Computed values

* the reaction CH3CO* → CH3* + CO* on Ir(100): harmonic transition-state theory on RPBE//rev-vdW-DF2 log10(kf/s⁻¹) at 200 °C -0.6, log10(kf/s⁻¹) at 300 °C 1.8, log10(kf/s⁻¹) at 400 °C 3.5, log10 of the reverse rate constant in s⁻¹ at 300 °C, per site at unit coverages -5.9
* the reaction SiH2OC(CH3)(CHC(CH3)(O))* → acac* + SiH2* on Rh(100), acac: acetylacetonate: harmonic transition-state theory on RPBE//rev-vdW-DF2 (remark: the saddle is mainly another motion than the bond's breaking; a reactant or product has no intact minimum; further bonds break past the saddle) log10(kf/s⁻¹) at 200 °C 11.9, log10(kf/s⁻¹) at 300 °C 12.0, log10(kf/s⁻¹) at 400 °C 12.1